Crystal, Case, Functional, Remark, Result
bare Ta(110), "ordered monolayer of the phosphonic acid C12H24F3O3P (R-PO(OH)2 → RPO3H* + ½ H2, R = 12,12,12-trifluorododecyl), 3.26 molecules per nm², 1 per cell", BEEF-vdW on rev-vdW-DF2 geometries, not checked against measurements, reaction energy per molecule relative to the uncoated surface and gas-phase molecules (negative = favorable) -3.66 eV; work function of the surface without the monolayer 5.00 eV
"clean, distorted cubic TaN(100) surface", "O atom (bonded to C, and to Ta of the surface) of intact adsorbed EtCOOH, coverage 0.65 per nm²", PBEsol ΔSCF on r²SCAN+rVV10 geometries, "its lab check passed, but had no case like this; the thin slab distorts; the surface is metastable, as it has a lower form; the slab is probably too thin, so it may be 0.4 eV off; at best metastable, as a reacted form is lower", "O 1s binding energy (referenced to the Fermi level, calibrated to one measured line) 531.86 eV"
gaseous TiH(iPr)3, name: hydridotriisopropyltitanium, binary-encounter-Bethe (BEB) theory on Hartree-Fock orbitals with an ωB97M-V threshold, not checked against measurements, maximum total EI cross section 28.6 Å²; electron energy at the peak of the ionisation cross section 74 eV
clean (111) surface of copper, "O atom (in C3NiO3; bonded to C; one of 3 alike) of the adsorbed product of the step Ni(CO)4 → Ni(CO)3* + CO*, coverage 1.14 per nm²", PBEsol ΔSCF on r²SCAN+rVV10 geometries, "its lab check passed, but had no case like this; the product may have lower forms", "O 1s binding energy (referenced to the Fermi level, calibrated to one measured line) 532.46 eV"